Computed values

Task: estimate the DFT (r2SCAN) result for Ga1 Hf1 Tl2 (space group Fmmm).
Answer: electronic DOS in a window of about ±0.4 eV centered on the Fermi energy 0.355 states/eV per atom, shear modulus (VRH average) 35.01 GPa, Hill-averaged Young's modulus 91.80 GPa, VRH Poisson's ratio 0.311, longitudinal sound velocity vl (polycrystalline) 3.181 km/s and shear sound speed (polycrystalline) 1.666 km/s

Task: estimate the DFT (r2SCAN) result for Zr substituting for Ti in TiNb3 (space group P4/mmm) (1 in 8).
Answer: electronic DOS in a window of about ±0.4 eV centered on the Fermi energy 1.484 states/eV per atom

Q: What does DFT (r2SCAN) give for the neutral cesium vacancy in Cl6 Cs2 Os1 (space group Fm-3m) (36-site supercell)?
A: The electronic DOS in a window of about ±0.4 eV centered on the Fermi energy is 0.397 states/eV per atom, the spin polarisation near the Fermi level is -99.95 %, the total spin magnetic moment of the cell is 9 μB and the maximum spin magnetic moment on a single atom is 1.688 μB.

Q: What does rev-vdW-DF2 give for SnGe (space group R-3m)?
A: The electronic DOS in a window of about ±0.4 eV centered on the Fermi energy is 0.143 states/eV per atom.

Q: What does DFT (LDA) give for tungsten replacing aluminum in full-Heusler Co2FeAl (1-in-8 replacement)?
A: The electronic DOS in a window of about ±0.4 eV centered on the Fermi energy is 0.815 states/eV per atom, the spin polarisation near the Fermi level is -43.60 %, the total spin magnetic moment of the cell is 39.04 μB and the maximum spin magnetic moment on a single atom is 2.677 μB.

Q: What does MS-B86bl give for a neutral tantalum antisite on the vanadium site in Al1 Ta1 V1 (space group Imma) (36-site supercell)?
A: The electronic DOS in a window of about ±0.4 eV centered on the Fermi energy is 0.772 states/eV per atom.

Task: estimate the DFT (r2SCAN) result for the neutral indium vacancy (next to 12 Cu and 4 In) in Ag1 Cu8 In3 (space group P3m1) (36-site supercell).
Answer: electronic DOS in a window of about ±0.4 eV centered on the Fermi energy 0.337 states/eV per atom

Q: What does SOGGA give for Co3 Ni1 Pt4 (space group I4/mmm)?
A: The electronic DOS in a window of about ±0.4 eV centered on the Fermi energy is 1.241 states/eV per atom, the spin polarisation near the Fermi level is -54.03 % and the maximum spin magnetic moment on a single atom is 1.943 μB.

Task: estimate the DFT (PBEsol) result for the neutral platinum vacancy in Fe4 Pd3 Pt1 (space group Cmmm) (32-site supercell).
Answer: electronic DOS in a window of about ±0.4 eV centered on the Fermi energy 0.796 states/eV per atom, spin polarisation near the Fermi level -55.15 %, total spin magnetic moment of the cell 51.68 μB and maximum spin magnetic moment on a single atom 2.970 μB

Q: What does DFT (r2SCAN) give for the neutral copper vacancy (site 3 of 3) in Cu6 Pt1 (space group I4/mmm) (35-site supercell)?
A: The electronic DOS in a window of about ±0.4 eV centered on the Fermi energy is 0.365 states/eV per atom.

Task: estimate the vdW-DF-cx result for Y substituting for K (site 1 of 2) in K3Ta2PbO9 (space group P-3m1) (1 in 6).
Answer: electronic DOS in a window of about ±0.4 eV centered on the Fermi energy 0.001 states/eV per atom

Task: estimate the HSE12s result for the neutral strontium vacancy in Au1 Sr2 (space group Pnnm) (24-site supercell).
Answer: electronic DOS in a window of about ±0.4 eV centered on the Fermi energy 0.533 states/eV per atom

Task: estimate the r²SCAN+rVV10 result for NbMnRu2 (space group P4/mmm).
Answer: electronic DOS in a window of about ±0.4 eV centered on the Fermi energy 0.521 states/eV per atom, spin polarisation near the Fermi level 56.24 % and maximum spin magnetic moment on a single atom 3.765 μB

Q: What does HISS give for Ni1 Si5 Zr6 (space group Amm2) (dopant pair: middle)?
A: The electronic DOS in a window of about ±0.4 eV centered on the Fermi energy is 0.423 states/eV per atom.

Q: What does DFT (LDA) give for a neutral calcium antisite on the barium site in Ba1 Ca1 Ga1 (space group P4/nmm) (24-site supercell)?
A: The electronic DOS in a window of about ±0.4 eV centered on the Fermi energy is 1.211 states/eV per atom.

Task: estimate the HSE03 result for N7 Ti4 Zr3 (space group R-3m).
Answer: electronic DOS in a window of about ±0.4 eV centered on the Fermi energy 0.325 states/eV per atom